Simulation summary

Nb3Al (triniobium aluminide) (Pm-3n, No. 223) / PBEsol + non-self-consistent spin-orbit coupling on rescaled r2SCAN geometries (remark: not checked against measurements) / bulk ballistic conductance per area at 300 K (along [111]) 0.945 ×10¹⁵ S/m²
NbSi2 (niobium disilicide) (P6_222, No. 180), Rh(Nb) / DFT-r2SCAN / Bader charge of Rh -0.67 e / magnetic moment of Rh 0 μB / relaxation volume -4.7 Å³ / shortest Rh-Si distance 2.59 Å / shortest Rh-Nb distance 3.25 Å
tetragonal (P42/nmc) Hf0.5Zr0.5O2 with Ca on 3.12% of the cation sites and Ta on 6.25% of the cation sites, stress-free, one quasi-random Zr15Hf14Ta2CaO64 cell / DFT-PBEsol (remark: not checked against measurements; the tetragonal cell is distorted, and is tetragonal only on average) / mean optical permittivity 5.40
an extra Ir atom in borosilicate glass with four B to 15 Si, charge +1, Fermi level at mid-gap, mean over cells' lowest sites / r2SCAN+rVV10 on r2SCAN geometries (remark: not checked against measurements; the glass is a bond-switching model) / solution energy (against bulk Ir) 5.91 eV / solution energy (against a free Ir atom) -1.66 eV
HfZrO4 (HZO) (Pc, No. 7), Va(O)–H(i) center, at an O site coordinated by 2 Hf and 1 Zr (mean distance 2.11 Å), magnetic moment 0 μB in charge state +3 and 1 μB in charge state +2 / HISS (remark: one charge is never the lowest (negative U); the pair isn't bound at some charges; such values missed their lab check) / relaxation energy (charge +3, from the geometry of charge +2) 1.29 eV / Huang Rhys factor (charge +3, from the geometry of charge +2) 43 / effective phonon energy (charge +3, along the +3/+2 configuration coordinate) 26 meV / relaxation energy (charge +2, from the geometry of charge +3) 1.28 eV / Huang Rhys factor (charge +2, from the geometry of charge +3) 41 / effective phonon energy (charge +2, along the +3/+2 configuration coordinate) 26 meV
hydroxylated wurtzite-phase ZnO(10-10) carrying 3.0 terminal and 3.0 bridging OH with 3.0 co-adsorbed H2O per nm², O atom (in C5HF6O2; bonded to C) of reacted hexafluoroacetylacetone (enol) (split into C5HF6O2 (on Zn) and H (on O)), surface concentration Γ = 0.75 nm⁻² / PBEsol ΔSCF on r2SCAN+rVV10 geometries (remark: not checked against measurements; other products may be lower) / core-level O 1s binding-energy shift (relative to O bonded to C in gaseous Hhfac) -2.42 eV
amorphous indium gallium zinc oxide with an atomic ratio of In:Ga:Zn = 3:1:2, In atom (bonded to 5 O; 3.44 Å from the defect) at interstitial H (charge +1; as a hydroxyl; nearest metals In at 2.4 Å, In at 2.4 Å, Ga at 2.4 Å, Zn at 2.6 Å and Zn at 3.2 Å) / DFT-r2SCAN (remark: such values missed their lab check, which had only other elements; a learned potential made the glass) / quadrupole coupling C_Q of ¹¹⁵In 110 MHz / field-gradient asymmetry η 0.71
amorphous In-Ga-O with In:Ga = 1:5, Ga atom (bonded to 4 O at 1.83 to 1.97 Å), pristine, quenched model 7 / HSE06 on r2SCAN geometries (remark: such values missed their lab check; a learned potential made the glass; the sign means little, as η is near 1) / quadrupole coupling C_Q of ⁷¹Ga 13.5 MHz
α-cristobalite SiO2(101) with 4.9 single silanols per nm², band of the symmetric C-H stretch of CH3 bonded to C (6 modes per cell) at the reacting site after the step O-H* + Hf(OiPr)4 → O-Hf(OiPr)3* + iPrOH, 1.6 nm² cell / r2SCAN+rVV10 (remark: such values missed their lab check in r2SCAN+rVV10; the product may have lower forms) / harmonic wavenumber of the band's lowest mode 3007 cm-1 / harmonic wavenumber of the band's highest mode 3020 cm-1
amorphous In-Zn-O with In:Zn = 2:1, O vacancy holding one H (charge 0; as H on metal; the missing O was bonded to 3 In; nearest metals In at 2.1 Å, In at 2.2 Å, In at 2.8 Å, In at 2.9 Å and In at 3.5 Å) / DFT-r2SCAN (remark: not checked against measurements; a learned potential made the glass; the structure isn't a minimum in HSE06; this form is never the stable one in HSE06) / standard deviation of the whole ESR pattern from In, Ga and H hyperfine splittings 254.7 mT / standard deviation of the whole ESR pattern from In, Ga and H hyperfine splittings (without the nucleus that adds most) 171.6 mT / participation ratio of the spin (as a share of a cell of about 170 atoms) 0.055
breaking of the silicon-silicon bond in SiH(SiH3)F-SiH3 (a molecular model of silicon) by the OH⁻ ion in water, 3 additional explicit water molecules, 1 M etchant, associative pathway, not the lowest path found / ωB97M-V/SMD//B3LYP-D4 (remark: this method missed its lab check) / Gibbs energy barrier at 25 °C (largest rise from the reactants or any minimum reached first) 30.0 kJ/mol
monoclinic ZrO2 (P21/c), Ca on Zr's site next to Ta on Zr's site, charge 0, spin 1/2, about C1 symmetry, nucleus: Ta with 7 O at 1.85 to 2.27 Å, part of the defect, 4.4 Å from the atom with the most spin / DFT-HSE06 (remark: transition-metal guests' couplings missed their lab check; this charge is never the stable one; the PAW potential made test molecules' isotropic parts too large; the isotropic part lacks core polarization; in a test radical the isotropic part was over 25% off the all-electron value) / isotropic ¹⁸¹Ta hyperfine coupling a 0.01 MHz
SiH3SiHSiH3 on the Ni-terminated (100) surface of δ-Ni2Si (axes b < a < c) bearing 5.7 CO species per nm², cell cross-section 1.05 nm^2 / RPBE//rev-vdW-DF2 (remark: the same calculation in rev-vdW-DF2 missed its lab check on clean surfaces; the layer rearranges into a higher form than its reference, and a lower one may exist; an adsorbate has partly split; a bond is so stretched that an adsorbate may be little more than its pieces; an adsorbed state may be short-lived) / change in adsorption energy from the clean surface (positive if weaker) 2.60 eV
hydroxyl-covered m-HfO2(-111) with terminal OH at 2.3/nm², bridging OH at 2.3/nm² and H2O at 2.3/nm², C atom (bonded to H and 2 O) of intact adsorbed HCOOH, surface concentration Γ = 0.76 nm⁻² / r2SCAN+rVV10 (remark: at best metastable, as a reacted form is lower) / bond length C-H 1.10 Å / shortest bond length C-O 1.25 Å / longest bond length C-O 1.27 Å / height above the adsorbate-free surface's top heavy atom 1.0 Å
aqueous conversion of [Mo(C2H3O2)(OH)3(H2O)2] (distorted octahedral, triplet, ligand bound by 1 carboxyl O) to [Mo(C2H3O2)(OH)3(H2O)] (trigonal bipyramidal, triplet, ligand bound by 1 carboxyl O), balanced by liquid water; ligand, in any protonation state: acetate / LC-ωPBE-D3(BJ)/SMD//B3LYP-D4 with no outer waters (remark: not checked against measurements) / standard Gibbs energy change at 25 °C -2.8 kJ/mol
amorphous indium gallium zinc oxide with an atomic ratio of In:Ga:Zn = 2:3:1, O atom (bonded to 1 In, 1 Ga and 1 Zn at 1.91 to 2.13 Å), pristine, quenched model 3 / HSE06 on r2SCAN geometries (remark: such values missed their lab check; a learned potential made the glass) / quadrupole coupling C_Q of ¹⁷O 4.32 MHz
Si3Ge (P-4m2) with a substitutional Bi concentration of 3.8×10²⁰/cm³ (3.12% of Ge lattice sites), neutral dopants arranged periodically in an ordered alloy, fixed undoped r2SCAN cell, without spin-orbit interaction / HSE06 on r2SCAN geometries (remark: this method missed its lab check; the sampled k-points may miss some valleys) / optical effective mass of the electrons 0.400 m_e / unscreened plasma energy 1.14 eV
zinc-blende gallium arsenide (F-43m, No. 216), Co(Ga), charge -1, spin 3/2, about Td symmetry, nucleus: As with 4 Ga at 2.45 to 2.46 Å, 10.12 Å from the atom with the most spin, mean of 12 alike / DFT-HSE06 (remark: the isotropic part lacks core polarization; in a test radical the isotropic part was over 25% off the all-electron value) / isotropic ⁷⁵As hyperfine coupling a 1.53 MHz / axial ⁷⁵As hyperfine coupling b (A∥ = a + 2b) 0.16 MHz
Si (Fd-3m), interstitial Au at the perfect 60° dislocation, Burgers vector 1/2⟨110⟩, line along ⟨110⟩, glide plane (111), core structure: glide set, with a 5/7 ring and its core atoms paired along the line, one defect per 15.4 Å of line / HSE06 on r2SCAN geometries (remark: the same calculation in r2SCAN missed its lab check) / binding energy to the dislocation (positive if they attract, charge +1) 1.88 eV / binding energy to the dislocation (positive if they attract, charge -1) 2.59 eV
bare W(110), band of the antisymmetric C-H stretch of CH2 bonded to C and S (mixed with the antisymmetric C-H stretch of CH3 bonded to C; one mode per cell) at the reacting site after the step EtSH → SEt* + H* (EtSH dissociates at a bond to H), 1.1 nm² cell / rev-vdW-DF2 (remark: such values missed their lab check in r2SCAN+rVV10; the product may have lower forms) / harmonic wavenumber 3026 cm-1
amorphous In-Ga-O with In:Ga = 1:1, 17 O atoms (those within 4 Å of the defect) at an O vacancy holding two H (charge 0; as two H on metals; the missing O was bonded to 3 In and 1 Ga; nearest metals In at 1.9 Å, In at 2.1 Å, Ga at 2.4 Å, In at 2.5 Å and In at 3.9 Å) / DFT-r2SCAN (remark: not checked against measurements; a learned potential made the glass) / mean initial-state O 1s binding-energy shift (relative to the same atoms without the defect) 0.03 eV
decomposition of surface-bound SiH2Cl2 to surface-bound SiH2Cl and Cl on Si-terminated CoSi2(111) bearing an EtCp precoverage of 3.4 per nm², cell cross-section 1.49 nm^2 / rev-vdW-DF2 (remark: this method missed its lab check on clean surfaces' barriers; the layer has a lower arrangement that the search missed; only an estimate, as no saddle converged) / activation barrier from the adsorbed reactant 2.14 eV / energy of the transition state relative to the gas-phase reactant 1.74 eV
amorphous-phase ZrF4, top Zr atom (originally bonded to 6 F) carrying 1 TMEDA (TMEDA = tetramethylethylenediamine), 1.39 nm^2 surface supercell / r2SCAN+rVV10 (remark: one site of one small amorphous model) / Bader charge of the Zr atom 2.81 e / total Bader charge of the ligands 0.30 e / outward displacement of the Zr atom 0.03 Å / length of the Zr atom's shortest bond to the surface 2.11 Å / number of the Zr atom's remaining bonds to the surface 5
transition state of the gas-phase oxidative addition Ir(Me-amd)(CO)2 + CH4 → IrH(Me-amd)(CH3)(CO)2, singlet path; Me-amd: N,N'-dimethylacetamidinate / ωB97X-D3(BJ) / magnitude of the imaginary frequency 962 cm-1 / total Hirshfeld charge on the first reactant's atoms -0.01 e
AlCl2* + NiCl2* -> AlCl3* + NiCl* on Al-terminated Ni2Al3 (10-11) / RPBE//rev-vdW-DF2 (remark: this method puts whole depositions too far uphill) / reaction energy (each species adsorbed separately) -0.27 eV
RuAl (Pm-3m), free-standing 1.12 nm thick (111) film, 13 atomic layers, both faces Al-terminated, with 6.5 F atoms/nm² adsorbed in an ordered layer on the top face, 300 K, current along [10-1] / PBEsol on rescaled r2SCAN geometries (remark: not checked against measurements) / ballistic conductance per width 10.7 G₀/nm / ballistic conductance per cross-sectional area 0.740 ×10¹⁵ S/m² / ratio to the bulk's ballistic conductance per area 0.540 / ratio to the bulk's conductivity (at the same constant relaxation time) 0.248 / ratio to the clean film's ballistic conductance (along the same crystal direction) 1.02
NiSi (nickel monosilicide) (Pnma, No. 62), Cl randomly substituted for Si, defect-to-lattice-site ratio 3.1:100, corresponding to 6% of the silicon positions / DFT-PBEsol / typical distance from Cl to the nearest Cl 4.61 Å / typical distance from Cl to the nearest Si 2.88 Å / typical distance from Cl to the nearest Ni 2.23 Å / typical distance from Si to the nearest Si 2.64 Å / typical distance from Si to the nearest Ni 2.27 Å / typical distance from Ni to the nearest Ni 2.63 Å
aqueous H2O2 oxidation of Si–H in Si(SiH3)F2-H with NH3 present, a cluster model of Si, stepwise oxidation by 1 molar preassociated etchant with 3 added explicit waters / ωB97M-V/C-PCM//B3LYP-D4 (remark: this method missed its lab check) / Gibbs energy of the reactant complex relative to the separated reactants (25 °C) 28.7 kJ/mol / Gibbs energy of the first transition state relative to the separated reactants (Si-O forms and H transfer, 25 °C) 30.0 kJ/mol / Gibbs energy of the intermediate relative to the separated reactants (adduct, 25 °C) -8.0 kJ/mol / Gibbs energy of the product complex relative to the separated reactants (25 °C) -468.6 kJ/mol
decomposition of surface-bound Mo(PF3)2 to surface-bound Mo(PF3) and PF3 on silicon-terminated Mo5Si3(110) / rev-vdW-DF2 (remark: this method puts whole depositions too far uphill; a ligand is bound by another atom than usual) / reaction energy (each species adsorbed separately) 0.35 eV
CF4/Ir(100) adsorption system / r2SCAN+rVV10//rev-vdW-DF2 (remark: the same calculation in rev-vdW-DF2 missed its lab check on binding energies) / harmonic free energy of adsorption at 10 Pa (200 °C) 0.80 eV / harmonic free energy of adsorption at 10 Pa (300 °C) 1.01 eV / harmonic free energy of adsorption at 10 Pa (400 °C) 1.21 eV
amorphous HfO2 on amorphous InGaZn4O7, Ga atom (bonded to 4 O at 1.85 to 1.87 Å; 3.8 Å from the defect's centre; 1.8 Å into the amorphous InGaZn4O7 from the interface) at an O vacancy with added 2 H (charge +4; 2.0 Å into the amorphous InGaZn4O7 from the interface) in a stack / HSE06 ΔSCF (remark: atoms' shifts narrowly missed their lab check; one small model of the interface; includes a wider rearrangement of the stack; the passivant doesn't stay bonded at the defect) / core-level Ga 2p binding-energy shift (relative to the same atom without the defect) 1.10 eV
Ru(cod)(CO)3 adsorbed on Ru(0001) precovered with 10.1 H per nm², 1.59 nm² cell, cod: 1,5-cyclooctadiene / RPBE//rev-vdW-DF2 (remark: the same calculation in rev-vdW-DF2 missed its lab check on clean surfaces; a bond is so stretched that an adsorbate may be little more than its pieces; a ligand is bound by another atom than usual; the search may have missed a lower arrangement of the layer) / adsorption energy (negative if bound) -0.63 eV / change in adsorption energy from the clean surface (positive if weaker) 0.70 eV